Calculated properties

r2SCAN+U predicts that triclinic Co3TeO8 (P1, no. 1) has a nearest neighbours (Co–O) of 1.83 Å and a nearest neighbours (Te–O) of 1.91 Å. r²SCAN gives orthorhombic BaZn2Al (Cmcm, no. 63) a nearest neighbours (Zn–Al) of 2.56 Å and a nearest neighbours (Ba–Al) of 3.51 Å. r2SCAN+rVV10 gives tetragonal RbPaSe2S (P4/mmm, no. 123) a nearest neighbours (Pa–S) of 2.60 Å, a nearest neighbours (Pa–Se) of 2.74 Å and a nearest neighbours (Rb–Se) of 3.78 Å. r²SCAN predicts that Ti3TaAl2C2 (P3m1) has a nearest neighbours (Ti–C) of 2.10 Å, a nearest neighbours (Ta–C) of 2.18 Å and a nearest neighbours (Ti–Al) of 2.86 Å. r²SCAN gives orthorhombic CuMgPtO4 (Imma, no. 74) a nearest neighbours (Cu–O) of 1.89 Å, a nearest neighbours (Pt–O) of 2.01 Å and a nearest neighbours (Mg–O) of 2.06 Å. r²SCAN gives rhombohedral NiPd2Au (R-3m, no. 166) a nearest neighbours (Ni–Pd) of 2.57 Å and a nearest neighbours (Au–Au) of 2.78 Å. r2SCAN+rVV10 predicts that Cs3ScNp2Se6 (C2/m) has a nearest neighbours (Sc–Se) of 2.77 Å, a nearest neighbours (Np–Se) of 2.94 Å and a nearest neighbours (Cs–Se) of 3.54 Å. r²SCAN predicts that cubic NbNiCuZn (F-43m, no. 216) has a nearest neighbours (Nb–Cu) of 2.58 Å, a nearest neighbours (Nb–Ni) of 2.58 Å and a nearest neighbours (Ni–Zn) of 2.58 Å. r²SCAN predicts that monoclinic Li2PbSiSe4 (Cm, no. 8) has a nearest neighbours (Si–Se) of 2.27 Å, a nearest neighbours (Li–Se) of 2.57 Å and a nearest neighbours (Pb–Se) of 3.02 Å. r2SCAN+rVV10 gives K3BiPu3Se8 (R-3m) a nearest neighbours (Pu–Se) of 2.88 Å, a nearest neighbours (Bi–Se) of 2.96 Å and a nearest neighbours (K–Se) of 3.29 Å. r2SCAN+U gives VHP2O7 (P21) a nearest neighbours (H–O) of 0.99 Å, a nearest neighbours (P–O) of 1.50 Å and a nearest neighbours (V–O) of 1.91 Å. r²SCAN gives Sr4ZnSn (P-1) a nearest neighbours (Zn–Zn) of 2.57 Å, a nearest neighbours (Sr–Zn) of 3.29 Å and a nearest neighbours (Sr–Sn) of 3.39 Å. r²SCAN predicts that orthorhombic Mn2RhS4 (Imma, no. 74) has a nearest neighbours (Mn–S) of 2.37 Å and a nearest neighbours (Rh–S) of 2.38 Å. r²SCAN predicts that BaPt4In (F-43m) has a nearest neighbours (Pt–Pt) of 2.74 Å, a nearest neighbours (Ba–Pt) of 3.23 Å and a nearest neighbours (Pt–In) of 3.23 Å. r²SCAN predicts that tetragonal BaCa2Y (P4/mmm, no. 123) has a nearest neighbours (Ca–Y) of 3.65 Å and a nearest neighbours (Ba–Ca) of 4.14 Å. r²SCAN gives LaCuOTe (P4/nmm) a nearest neighbours (La–O) of 2.40 Å and a nearest neighbours (Cu–Te) of 2.65 Å.